First-principles data

crystal; case; method; remark; result
hydrolytic Ge–O bond scission of GeH₃-OH by H₃O⁺ in aqueous acid; 3 additional explicit water molecules, 1 M etchant, associative mechanism; PBE0-D3(BJ)/SMD//B3LYP-D4; this method missed its lab check; "Gibbs energy of the reactant complex relative to the separated reactants (25 °C) 17.0 kJ/mol; Gibbs energy of the first transition state relative to the separated reactants (Ge-O forms and H transfer, 25 °C) 29.4 kJ/mol; Gibbs energy of the intermediate relative to the separated reactants (adduct, 25 °C) 26.6 kJ/mol; Gibbs energy of the second transition state relative to the separated reactants (Ge-O breaks and H transfer, 25 °C) 32.1 kJ/mol; Gibbs energy of the product complex relative to the separated reactants (25 °C) 17.3 kJ/mol"
gaseous VHEt3; name: triethylhydridovanadium; binary-encounter-Bethe (BEB) theory on G0W0 levels//ωB97X-D3(BJ); not checked against measurements; "electron-impact ionization rate coefficient (Maxwellian electrons, kT = 2 eV) 7.5e-16 m³/s; electron-impact ionization rate coefficient (Maxwellian electrons, kT = 3 eV) 5.6e-15 m³/s; electron-impact ionization rate coefficient (Maxwellian electrons, kT = 5 eV) 3.4e-14 m³/s; electron-impact ionization rate coefficient (Maxwellian electrons, kT = 10 eV) 1.7e-13 m³/s"
amorphous InZnO_x (In/Zn = 1/3); O atom (of those within 4 Å) whose 1s level changes most at an O vacancy (charge 0); r2SCAN with half a core hole; "such values missed their lab check; a learned potential made the glass; most sites may ionize in a larger cell; some sites aren't minima in HSE06; some sites include a lasting rearrangement of the glass"; "shift of the onset of the O K-edge absorption (relative to the same atom without the defect, highest of 27 sites) 0.27 eV; scatter (1σ) of the shift of the onset of the O K-edge absorption (over 27 sites) 0.32 eV; shift of the onset of the O K-edge absorption (relative to the same atom without the defect, mean over the 3 sites where it's bonded to 2 In and 2 Zn) -0.50 eV; shift of the onset of the O K-edge absorption (relative to the same atom without the defect, mean over the 4 sites where it's bonded to 3 In and 1 Zn) -0.52 eV; shift of the onset of the O K-edge absorption (relative to the same atom without the defect, mean over the 11 sites where it's bonded to 1 In and 3 Zn) -0.29 eV; shift of the onset of the O K-edge absorption (relative to the same atom without the defect, mean over the 7 sites where it's bonded to 4 Zn) -0.21 eV"
Ti adatom on freestanding 1L-MoS₂ (2H, biaxial strain ε = +2%); -; r2SCAN+rVV10; such values missed their lab check; "transition level above valence band (+2/+1) -0.07 eV; transition level below conduction band (+2/+1) 1.36 eV; transition level relative to the vacuum level (+2/+1) -6.08 eV; transition level above valence band (+1/0) 0.35 eV; transition level below conduction band (+1/0) 0.94 eV; transition level relative to the vacuum level (+1/0) -5.67 eV"